GGA-PBEsol gives KNaTa$_{2}$O$_{6}$ [Amm2] (-1.5% (100) biaxial strain) a computed band-gap energy of 2.19 eV.

HSE06+D3 gives PbH$_{4}$ [I$\bar{4}$3m] a computed band-gap energy of 5.85 eV.